First-principles data

Ba2 Ca1 S3 (P3̄m1, no. 164), P_S center (next to 3 Ba and 3 Ca), site fraction 1/12 / HLE17 / net spin moment of the cell: 1.018 μB / largest spin moment on one atom: 0.384 μB
4H-SnS₂ (P6₃mc, no. 186), As_Sn center, site fraction 1/8 / r²SCAN+rVV10 (remark: doubtful) / net spin moment of the cell: 0.125 μB / largest spin moment on one atom: 0.016 μB
InN (F-43m), Pt substituting for In, 1 in 27 / DFT-PBEsol (remark: doubtful: the run may have ended in a false, metastable or unconverged electronic or spin state) / net spin moment of the cell: 1 μB / largest spin moment on one atom: 0.364 μB
cubic ZnS, Re_Zn center, with 12.5% rhenium / DFT-PBEsol / net spin moment of the cell: 0.921 μB / largest spin moment on one atom: 0.397 μB
TlO4Br (Pnma), Cd substituting for Tl, 1 in 4 / DFT-PBEsol (remark: doubtful) / net spin moment of the cell: 0.332 μB / largest spin moment on one atom: 0.061 μB
SiN2 (Pa-3), Ag substituting for Si, 1 in 16 / r²SCAN+D4 / net spin moment of the cell: 1 μB / largest spin moment on one atom: 0.334 μB
As1 Bi1 Co1 O5 (P1̄, no. 2), Sb_Bi center, site fraction 1/4 / SCAN+rVV10 / net spin moment of the cell: 12 μB / largest spin moment on one atom: 2.704 μB
As1 F1 O1 (Pna2₁, no. 33), Sn_As center, site fraction 1/8 / DFT (LDA) / net spin moment of the cell: 1 μB / largest spin moment on one atom: 0.628 μB
Bi4 O11 Ta2 (P1̄, no. 2), Ru_Ta center (site 2 of 2), site fraction 1/4 / DFT-PBEsol / net spin moment of the cell: 3 μB
hexagonal ZnIn2S4 (P-3m1), Pb substituting for In (6-fold site), 1 in 12 / vdW-DF2 (remark: doubtful) / net spin moment of the cell: 0.335 μB / largest spin moment on one atom: 0.048 μB
CaCu2SiS4 (I-42m), Pd substituting for Cu, 1 in 8 / DFT-PBEsol / net spin moment of the cell: 0.999 μB / largest spin moment on one atom: 0.364 μB
SrNi4O8 (R-3m), Ge substituting for O (site 2 of 2), 1 in 16 / DFT-r2SCAN (remark: doubtful: the moment doesn't fit the electron count, so bands are partly filled on this k-mesh) / net spin moment of the cell: 5.339 μB / largest spin moment on one atom: 1.294 μB